Simulation summary

dilanthanum tricarbide (space group I-43d) (biaxially strained by -0.8% in the (001) plane) was studied in r²SCAN, where its electronic DOS in a window of about ±0.4 eV centered on the Fermi energy equals 0.622 states/eV per atom.